DD-r2SCAN gives Na on Ga's site in wurtzite GaN [P63mc] (net spin 1 μB at charge -1 and 0 μB at charge -2) (remark: such barriers missed their lab check, and real ones can be far lower) a classical electron trapping barrier from configuration-coordinate potential energy curves, defect charge -1 before capture of 0.77 eV, a non-radiative electron-capture barrier by Marcus theory, starting from charge state -1 of 0.98 eV and a nonradiative hole capture barrier in the Marcus approximation, charge state -2 before capture of 0.35 eV.
HSE06 ΔSCF predicts that a C atom (bonded to 4 Si at 1.88 to 2.02 Å; 2.0 Å from the defect's centre; 1.2 Å into the 4H-SiC from the interface at the Si face (0001) of 4H-SiC) at a Si dangling bond (backed by three C) (charge -1; 0.4 Å into the 4H-SiC from the interface at the Si face (0001) of 4H-SiC) in a stack of SiO<sub>2</sub> on 4H-SiC(0001) and (000-1) (model 3) (remark: atoms' shifts narrowly missed their lab check; one small model of the interface) has a C 1s core-level shift relative to the same atom in the defect-free structure of -1.00 eV.
rev-vdW-DF2 predicts that (1,3-cyclohexadiene)(methylcyclopentadienyl)iridium adsorbed on Ir(111), with a quarter layer of O in fcc hollows (2×2) (coverage 0.98 per nm², intact) (remark: not checked against measurements) has an adsorption energy, negative when adsorption is favourable of -1.25 eV.
optB88-vdW//r2SCAN+rVV10 gives bis(ethylcyclopentadienyl)ruthenium adsorbed on a full inhibitor layer of benzaldehyde (bound by benzaldehyde → C7H5O* + ½ H2; 2.5 per nm²), less one molecule per cell, on Ru(0001) (clean surface) (slab cell with a surface area of 1.57 nm²) (remark: not checked against measurements) an energy of molecular adsorption, with negative values meaning bound of -1.34 eV.